Formula  Case  Theory  Result
In-N hydrolysis TS in water, In(OH)$_2$(H$_2$O)-NHIn(OH)$_2$(H$_2$O) cluster model of InN  3 further explicit waters, in pure water, hydrolysis; at this point: In-N breaks and H transfer  B3LYP-D4/C-PCM  In-N distance (bond to the leaving group) 2.919 Å; magnitude of the imaginary frequency 140 cm-1
protolysis reaction InF$_3$(g) + (CH$_3$)$_3$CNH$_2$(g) → In((CH$_3$)$_3$CNH)F$_2$(g) + HF(g)  -  ωB97X-D3(BJ)  In-N distance (new bond in the first product) 1.99 Å; In-N Mayer bond order (new bond in the first product) 1.10; Hirshfeld charge on the In in the first product 0.81 e; H-F distance (new bond in the second product) 0.93 Å; H-F Mayer bond order (new bond in the second product) 0.97
the intermediate in the aqueous cleavage of the In-N bond of InF2(H2O)-NHIn(OH)2(H2O) (a cluster model of InN) by F⁻  3 further explicit waters, etchant at 1 mol/L, a path on which the metal first binds the new group; at this point: with the bond whole and a new group other than water on the metal  B3LYP-D4/C-PCM  In-N distance (bond to the leaving group) 2.204 Å
the first transition state in the aqueous oxidation of the In-N bond of InCl2(H2O)-NH2 (a cluster model of InN) by H2O2  3 further explicit waters, etchant at 1 mol/L, multistep oxidation; at this point: In-O forms and H transfer  B3LYP-D4/C-PCM  In-N distance (bond to the leaving group) 2.255 Å; magnitude of the imaginary frequency 931 cm-1; In-O distance (forming bond) 2.532 Å; angle between the forming bond and the bond to the leaving group 85 degrees